Calculated properties

## Zn2SnS4 in No. 121
r²SCAN+rVV10 results
crystal density: 4.07 g cm⁻³
energy above the convex hull of competing phases: 49 meV atom⁻¹
atomisation energy per atom: 3.46 eV per atom

## Fe3Pd8 in No. 12, (20-5) surface
DFT (r2SCAN) results
surface energy per unit area: 1.8 J/m2

## bismuth magnesium titanate (Bi2MgTiO6) in No. 146, (01-12) surface
DFT (r2SCAN) results
surface energy per unit area: 0.7 J/m2

## Sr2CdTeO6 in No. 14
DFT (r2SCAN) results
r2SCAN electronic dielectric constant: 3.84